Computed values

Crystal, Space group, Case, Method, Surface energy [J/m2]
BaOsSi (001), P4/nmm, -, r²SCAN+rVV10, 0.23
Sc4Mg3Zn, P4/mmm, (001) surface, r²SCAN, 1.07
Rb2As3 (011), Fmmm, -, r²SCAN, 0.24
RbIn2As2 (11-26), P63/mmc, -, r²SCAN+rVV10, 0.38
wolframite InTaO4, P2/c, (010) surface, r²SCAN, 0.97
Ca3Ni2Sn7 (100), Cmmm, nonmagnetic calculation, r²SCAN+rVV10, 0.84
Ba2Al (201), C2/m, -, r²SCAN+rVV10, 0.41
Hf3Cu4Si4, Immm, (110) surface, r²SCAN, 1.73
LiNbO3-type FeScO3 (10-14), -, -, r²SCAN+U, 1.51
phenacite-type germanium(IV) nitride (12-30), -, -, r²SCAN, 2.02
V5Ge3, P63/mcm, (0001) surface, r²SCAN, 1.70
Ho2Ni2Al (001), Immm, nonmagnetic calculation, r²SCAN, 1.31
Mg2Ge3O8 (210), P4332, -, r²SCAN, 1.33
BaLaGaO4 (111), P212121, -, r²SCAN, 1.08
ordered Mg0.8Zn0.2Se (10-1), P21, -, r²SCAN, 0.47
CaRhIn4 (211), Pmma, -, r²SCAN, 0.85